DFT results

We ran r2SCAN on the (112) face of orthorhombic RhCoAs [Pnma, no. 62] and found that its work function is 4.68 eV.
We ran r2SCAN on AlNb3N4 [Pm-3m] and found that its computed band gap is 0.00 eV.